Computed values

## PtBaSe3 (No. 62)
DFT (r2SCAN) results
total magnetic moment per atom: 0.00 Bohr magnetons per atom

## SrLiAs (No. 194)
hybrid DFT (HSE06) results
calculated smallest direct gap: 1.94 eV
calculated E_gap with SO coupling: 1.80 eV